Q: What does r2SCAN+rVV10 give for Pmn21-HfO2 (polar orthorhombic) as a freestanding (011) slab 2 cation layers thick (Miller indices based on a 3.4 × 5.1 × 3.8 Å unit cell, unpassivated, surfaces named according to the polarization before relaxation) (remark: not checked against measurements; the film left that phase as it relaxed, and what it became depends on the search)?
A: The cation Bader charge averaged over cation layer 1 (layer 1 at the positive polar face) is 2.63 e and the cation Bader charge averaged over cation layer 2 (layer 1 at the positive polar face) is 2.63 e.

Task: estimate the harmonic transition-state theory on RPBE//rev-vdW-DF2 result for RuCl4* + AlH3* → AlH3Cl* + RuCl3* on RuAl(100) (Al termination) (remark: a bond is so stretched that an adsorbate may be little more than its pieces).
Answer: log10(k_rev/s⁻¹) at 300 °C, per site at unit coverages -0.8

Task: estimate the DD-PBE0 on HSE06 geometries result for zinc replacing indium (ZnIn) in cubic diindium trioxide (charge 0, spin 1/2, on the In site with 6 O at a mean 2.19 Å, about C2 symmetry, nucleus: In with 6 O at 2.17 to 2.22 Å, 2.22 Å from the atom with the most spin, mean of 2 alike) (remark: a lower, rearranged state exists).
Answer: e²Qq/h of ¹¹⁵In 153 MHz and site spin magnetisation (Voronoi-cell integration) -0.004 electrons

Task: estimate the LAK on r2SCAN geometries result for a Ga atom (bonded to 4 O; to 5 O without the defect; 2.13 Å from the defect) at an O vacancy (charge 0; the missing O was bonded to 2 In and 2 Ga; nearest metals In at 2.1 Å, In at 2.1 Å, Ga at 2.1 Å, Ga at 2.4 Å and In at 3.5 Å) in amorphous 3:2:1 indium-gallium-zinc oxide (remark: such values missed their lab check; a learned potential made the glass).
Answer: ⁷¹Ga NMR quadrupolar coupling parameter C_Q 10.4 MHz

Task: estimate the r2SCAN result for germanium replacing boron (GeB) in zinc-blende boron monophosphide (defect charge of +1).
Answer: d_Ge–P (4 nearest P) 2.21 Å and stretching force constant between germanium and each of its 4 nearest phosphorus atoms 14.5 eV/Å²

Q: What does ωB97M-V/SMD//B3LYP-D4 give for the intermediate in the aqueous cleavage of the Si-Cl bond of SiCl3-Cl by HF (3 further explicit waters, etchant at 1 mol/L, associative path; at this point: adduct)?
A: The Si-Cl WBO (bond to leaving group) is 0.80, the IAO-derived charge of the silicon center is 1.29 e, the leaving Cl atom charge (IAO) is -0.38 e and the Si–F Wiberg index for the newly created bond is 0.46.

Q: What does PBEsol on HSE06 geometries give for lanthanum replacing aluminum (LaAl) in α-aluminum(III) oxide (R-3c, #167) (q = +2, S = 1, approximate C1 symmetry)?
A: The total aluminum spin population is -0.01 electrons, the total lanthanum spin population is 0.07 electrons and the total oxygen spin population is 1.94 electrons.

Q: What does HSE06 on r2SCAN geometries give for an In atom (with a share of the trapped electrons; neighbours O at 2.06, 2.21, 2.41 and 2.42 Å; nearest metal In at 2.85 Å; 2.13 Å from the defect) at an O vacancy holding one H (charge -1; as H on metal; the missing O was bonded to 2 In, 1 Ga and 1 Zn; nearest metals In at 1.3 Å, In at 2.1 Å, Ga at 2.3 Å, Zn at 2.7 Å and Ga at 3.4 Å) in amorphous InGaZnO4 cooled from the melt at 3 K/ps (remark: such values missed their lab check, which had only other elements; a learned potential made the glass; metals trap two of the electrons, and in HSE06 such forms are almost never as stable as charge +1; the sign means little, as η is near 1)?
A: The ¹¹⁵In NQCC (C_Q) is -368 MHz and the electric-field-gradient (EFG) asymmetry η is 0.99.

Task: estimate the PBE0-D3(BJ)//ωB97X-D3(BJ) result for the gas-phase dissociative ionization e⁻ + MnMe(CO)3 → MnMe(CO)2 + CO⁺ + 2 e⁻ (remark: not checked against measurements; a ground state's spin is unsure).
Answer: thermochemical threshold at 0 K 14.74 eV

Task: estimate the ωB97M-V/SMD//B3LYP-D4 result for the aqueous HO2⁻ etch step that breaks the Si-O bond of the SiO2 model cluster Si(OSiH3)2F-OSiH3 but not the etchant's O-O bond (1 M etchant, 3 more waters treated explicitly, associative channel) (remark: this method missed its lab check; the change with temperature is unreliable).
Answer: free energy of activation ΔG_act (80 °C, max. rise from reactants or any prior minimum, even off-path) 70.1 kJ/mol and lg(k/s⁻¹) per bond from Eyring theory at 80 °C and c(etchant) = 1 mol/L 2.5

Task: estimate the HSE06-D3//r2SCAN+rVV10 result for GaEt3 adsorbed on α-cristobalite SiO2(101) with 4.9 Si-CH3 per nm² (intact molecule, surface coverage 0.61 nm^-2) (remark: not checked against measurements).
Answer: binding energy to the surface (negative if bound) -0.64 eV

Task: estimate the rev-vdW-DF2 result for the reaction Ti(C2H5)CpCl2* → TiCpCl2* + C2H5* on Al-terminated γ-TiAl(110) (remark: the program warned about an electronic state; the barrier may be far too high, as the path may not begin at the reactant's lowest pose).
Answer: d_TS(Ti-C), breaking bond 3.27 Å, rigid-slab imaginary frequency at the first-order saddle point, given as a positive number 158 cm^-1, net Bader charge of the adsorbate at the transition state -0.70 e and zero-point vibrational energy correction to the forward reaction barrier 0.00 eV

Task: estimate the r2SCAN with HSE06 band edges result for interstitial Ti in alpha-Si3N4 (P31c) (remark: a lower state may be missing; less sure for a partly filled d or f shell; the host's gap may be too narrow).
Answer: (2+/1+) defect level above the top of the valence band 3.67 eV, (2+/1+) defect level below the bottom of the conduction band 2.46 eV, (1+/0) defect level above the top of the valence band 4.58 eV and (1+/0) defect level below the bottom of the conduction band 1.55 eV

Task: estimate the PBE0-D3(BJ) result for gaseous CuF.
Answer: Cu-F internuclear separation (center-ligand) 1.744 Å, q(Cu) of the central atom, IAO 0.72 e and q_Bader(Cu), central atom 0.69 e

Q: What does harmonic transition-state theory on rev-vdW-DF2 give for the CH2CCHCCH* → CH2CCHC* + CH* step on the Ni/Si-terminated NiSi(010) slab (bulk axes ordered b < a < c) (remark: this method missed its lab check on barriers)?
A: The 200 °C forward rate constant, log10(k/s⁻¹) is -3.6, the 300 °C forward rate constant, log10(k/s⁻¹) is -0.6, the 400 °C forward rate constant, log10(k/s⁻¹) is 1.5, the log10(k_rev/s⁻¹) at 300 °C, per site at unit coverages is 0.1 and the log₁₀ of the surface reaction probability per collision from the gas phase at 300 °C is 0.0.

Q: What does r2SCAN ΔSCF on r2SCAN+rVV10 geometries give for a Sn atom (bonded to 4 O) of gaseous tetramethoxotin (Sn(OMe)4) (isolated molecule) (remark: its calibration, in a metal, may not carry over)?
A: The Sn 3d5/2 binding energy (referenced to the vacuum level, calibrated to one measured line) is 492.84 eV.